Calculated properties

According to DD-RSH-CAM, a Li-on-Zn substitution (LiZn) in ZnInPS [R3m] has a (-1/0) charge transition level above the VBM of 0.05 eV and a (-1/0) charge transition level below the CBM of 1.90 eV.